First-principles data

Crystal; Space group; Theory; r2SCAN-calculated ε_inf
monoclinic InAlTe3; Cc, no. 9; r2SCAN; 7.95
triclinic Li3CuNb4O12; P1, no. 1; r2SCAN; 5.81
monoclinic YSbO4; P2_1/c, no. 14; r2SCAN; 4.03
rhombohedral TlLuTe2; R-3m, no. 166; r2SCAN; 9.05
monoclinic Li2V4O11; C2, no. 5; r2SCAN; 5.21
orthorhombic CsTlCaO3; Cmcm, no. 63; r2SCAN; 4.01
Li3SbO4; I-43m; r2SCAN; 3.35
Li4InSbO6; C2; r2SCAN; 3.40
tetragonal Mg2HgZnSe4; I-42m, no. 121; r2SCAN; 5.95
chalcopyrite lithium aluminum telluride; -; r2SCAN; 5.60
rhombohedral NaLu2F7; R-3m, no. 166; r2SCAN; 2.23
Sr2Zn2As3; C2/m; r2SCAN; 11.14
trigonal MgZn7O8; P3m1, no. 156; r2SCAN; 4.07
Hf3GeO8; P-43m; r2SCAN; 4.58
Ag2CdSnSeS3; Cm; r2SCAN; 7.41
Sr3WO6; Fm-3m; r2SCAN; 3.93